Q: What does HSE06 ΔSCF on r²SCAN geometries give for B on C's site next to B on C's site in 4H-SiC (P63mc) (4H polytype, charge 0, on the C site with 4 Si at 1.89 Å, atom: Si with 2 C at 1.84 to 1.85 Å and 2 B at 1.97 to 1.98 Å, 2.0 Å from the defect) (remark: such values missed their lab check; the frozen core may make Si's shifts 10 to 20% too large)?
A: The core-level Si 2p binding-energy shift (relative to the same site in the perfect crystal) is -0.59 eV and the core-level Si 2p binding-energy shift (relative to the mean over Si's sites in the perfect crystal) is -0.57 eV.

Q: What does HSE06 ΔSCF give for an O atom (bonded to 2 Al at 1.82 to 1.83 Å and 1 Ga at 1.95 Å; 2.5 Å from the defect's centre; 1.0 Å into the amorphous Al2O3 from the interface at the Ga face (0001) of Al0.25Ga0.75N) at an O vacancy (charge +1; spin moment 1 μB; 3.0 Å into the amorphous Al2O3 from the interface at the Ga face (0001) of Al0.25Ga0.75N) in a stack of Al0.25Ga0.75N(0001) with an overlayer of Al2O3 (remark: atoms' shifts narrowly missed their lab check; one small model of the interface; the glass has partly ordered; the mean of any spin-split line)?
A: The core-level O 1s binding-energy shift (relative to the mean line inside the amorphous Al2O3 without the defect) is -0.12 eV.

Q: What does r²SCAN give for the 48 In atoms in amorphous In-Ga oxide (In:Ga = 2:1) (defect-free, quenched sample 7) (remark: not checked against measurements; a learned potential made the glass)?
A: The standard deviation over atoms of the initial-state In 1s shift is 0.31 eV, the lowest initial-state In 1s binding-energy shift (relative to their mean) is -0.89 eV and the highest initial-state In 1s binding-energy shift (relative to their mean) is 0.73 eV.

Task: estimate the rev-vdW-DF2 result for a lone Re adatom on the bare (010) face of NiSi (space group No. 62 in the Pnma setting, b shortest) (remark: the same calculation in r2SCAN+rVV10 missed its lab check on metal adatoms; probably depends on the cell's size; the thin slab distorts; the surface is metastable, as it has a lower form).
Answer: adsorption energy from the free atom (negative if bound) -7.052 eV

Q: What does LAK on r²SCAN geometries give for Zn2SnO4 (P4122) with Ga at 3.12% of the Zn positions and a dopant density of 7.7×10^20 cm^-3 (ordered array of neutral impurities, 6 nearest-neighbor O, pure host's r2SCAN lattice, local symmetry 2, spin-orbit coupling neglected) (remark: the same calculation in HSE06 missed its lab check; another form is close in energy, and other methods may prefer it)?
A: The Fermi level above the valence band edge is 3.166 eV, the rise of the absorption edge is 0.895 eV, the optical effective mass of the electrons is 0.399 m_e and the unscreened plasma energy is 1.63 eV.

Q: What does ωB97X-D3(BJ) give for the gas-phase ligand exchange Nb((CH3)3CN)(N(CH3)2)3 + SiH2I2 → Nb((CH3)3CN)(N(CH3)2)2I + SiH2IN(CH3)2?
A: The Nb-I distance (new bond in the first product) is 2.69 Å, the Nb-I Mayer bond order (new bond in the first product) is 0.94, the Hirshfeld charge on the Nb in the first product is 0.69 e, the Si-N distance (new bond in the second product) is 1.70 Å, the Si-N Mayer bond order (new bond in the second product) is 1.20 and the Hirshfeld charge on the Si in the second product is 0.32 e.

Task: estimate the HSE06 on r²SCAN+rVV10 geometries result for a perovskite superlattice with SrTiO3 and SrZrO3 layered parallel to the (001) plane (2 and 2 cation planes in turn, stress-free, space group Pmc21) (remark: not checked against measurements).
Answer: theoretical band gap 4.26 eV

Task: estimate the r²SCAN+rVV10 result for P42/nmc tetragonal HfO2:(Al,H), Al on 6.25% of cation sites, H on 3.12% of anion sites (cell and ions relaxed to zero stress, single Hf30Al2O62H2 SQS cell).
Answer: mean Bader charge of Al 2.59 e, mean Bader charge of Hf 2.73 e, mean Bader charge of O -1.38 e and mean Bader charge of H -0.62 e